Calculated properties

According to HSEsol, a sheet of ScFeCl6 [R3] (2 layers) has an E_vac − E_CBM of 5.8 eV.
At the PBE0@PBE level, the orthorhombic HInO₂ (100) surface [Pmn2₁] (5.0 Å thick film) shows an E_vac − E_CBM of 4.0 eV.
At the vdW-DF-cx level, a sheet of rhombohedral chromium trichloride [R3̄] (2L) shows an E_vac − E_CBM of 4.8 eV.
According to PW91, a sheet of Pt₃SeS₅ (remark: doubtful) has an E_vac − E_CBM of 4.8 eV.
According to DFT-PBE, the (111) surface of diamond-cubic Ge [Fd-3m] (16.4 Å film, hydrogen-capped) has an E_vac − E_CBM of 3.8 eV.
At the PBE0@PBE level, the monoclinic GeSiN₂O (100) surface [P2₁] (14.5 Å thick film) shows an E_vac − E_CBM of 3.0 eV.
At the DFT-PBEsol level, the monoclinic CuAuCs₂O₂ (010) surface [C2/m] (11.6 Å thick film) shows an E_vac − E_CBM of 1.5 eV.
According to DFT-r2SCAN, the orthorhombic BaCsI₃ (010) surface [Pnma] (7.9 Å thick film) has an E_vac − E_CBM of 1.7 eV.
At the HSEsol level, the (10-11) surface of Al2S3 [R-3c] (7.5 Å film) shows an E_vac − E_CBM of 3.9 eV.
According to HSEsol, the (001) surface of SiGe [Pmma] (16.6 Å film, hydrogen-capped) has an E_vac − E_CBM of 3.6 eV.
At the DFT-PBE level, the (010) facet of orthorhombic HZO (HfZrO₄) [Cmmm] (6.9 Å thick film) shows an E_vac − E_CBM of 3.8 eV.
At the DFT-HSE06 level, the wurtzite zinc telluride (112̄0) surface (8.7 Å thick film) shows an E_vac − E_CBM of 3.1 eV. When ZnTe (F-43m) is measured, the electron affinity is 3.5 eV (300 K).
At the DFT-PBEsol level, the orthorhombic InScN₂ (010) surface [Pmmn] (9.1 Å thick film) shows an E_vac − E_CBM of 2.8 eV.
According to HSE06@PBE, a sheet of monoclinic BiSnSbTe₄ [P2₁/m] (2L) has an E_vac − E_CBM of 4.2 eV.
According to HSE06@PBE, the orthorhombic Al₂Ga₂PN₃ (110) surface [Fmm2] (11.9 Å thick film) has an E_vac − E_CBM of 3.4 eV.
At the DFT (LDA) level, the tetragonal HgCs₂O₂ (110) surface [I4/mmm] (6.4 Å thick film) shows an E_vac − E_CBM of 1.7 eV.
At the DFT (LDA) level, a sheet of HfSSe [P21/m] (3 layers) shows an E_vac − E_CBM of 5.4 eV.
According to DFT-PBEsol, the rhombohedral Al₂AsSb (112̄0) surface [R3m] (12.7 Å thick film) has an E_vac − E_CBM of 4.3 eV.
At the HSE06@PBE level, the monoclinic AlGa₃As₃Sb (010) surface [Cm] (10.2 Å thick film) shows an E_vac − E_CBM of 4.0 eV.
At the rev-vdW-DF2 level, a sheet of r-boron nitride [R3m] (4L) (remark: doubtful) shows an E_vac − E_CBM of 1.6 eV. Experiment gives BN (cubic, F-43m) an electron affinity of -0.3 eV.
At the HSE06@PBE level, the cubic sodium thioantimonate (001) surface (7.1 Å thick film) shows an E_vac − E_CBM of 3.9 eV.
According to DFT-HSE06, the monoclinic AlSc₂YN₄ (010) surface [Cm] (6.3 Å thick film) has an E_vac − E_CBM of 1.8 eV.
According to DFT-PBEsol, the trigonal Ga₃PAs₂ (112̄0) surface [P3m1] (9.9 Å thick film) has an E_vac − E_CBM of 4.3 eV.
According to HSE06@PBE, the (10-10) surface of wurtzite MgTe [P63mc] (15.8 Å film) has an E_vac − E_CBM of 3.1 eV.